Simulation summary

We ran r2SCAN with HSE06 band edges on Rh on Al's site in α-Al2O3 (R-3c) (in the growth that favours it most) (remark: further charges may be stable) and found that its energy of formation for net charge +4 with the electron chemical potential at the VBM is -1.38 eV, its energy of formation for net charge +1 with the electron chemical potential at the VBM is -1.25 eV and its energy of formation for net charge 0 with the electron chemical potential at the VBM is 0.71 eV.
We ran r2SCAN+SOC on VFeIr₆ (P4/mmm, #123) and found that its magnetic anisotropy energy density is 1.58 MJ/m³ and its MAE is 1.1 meV per magnetic atom.
When MgNi₉Ge₂ (P4/mmm, #123) is calculated with r2SCAN+SOC, the magnetic anisotropy energy density is 0.054 MJ/m³ and the MAE is 0.0092 meV per magnetic atom.
We ran r2SCAN+U+rVV10 on RbTlFe₂I₈ (C2/m, #12) and found that its splitting between the top valence band and the next same-spin band is 0.02 eV.
When the calcium self-interstitial (Caᵢ) in Ca₃Al₂O₆ (I4/mmm, #139) (at the allowed chemical potentials that minimize its formation energy) is calculated with r2SCAN with HSE06 band edges (remark: further charges may be stable), the energy of formation for net charge +2 with the electron chemical potential at the VBM is -1.71 eV and the energy of formation for net charge +1 with the electron chemical potential at the VBM is 1.63 eV.
When SrNiTeO6 (P312) is calculated with r2SCAN+U, the polaron mass for electrons is 5.7 mₑ and the hole polaron effective mass is 20 mₑ.
We ran r2SCAN shifted to the HSE06 gap on RbF4 (P1) and found that its Abbe coefficient is 9.1.
When AuIn₈Sn₂ (C2/m, #12) is calculated with r2SCAN meta-GGA, the energy above the convex hull is 81 meV/atom.